{"formula": "Cd4Zn4S5Te3", "sg": "P3m1", "case": "Cl substituting for S (site 5 of 5), 1 in 15", "xc": "MACE-MPA-0 (machine-learned potential)", "substitution energy [eV]": -0.35}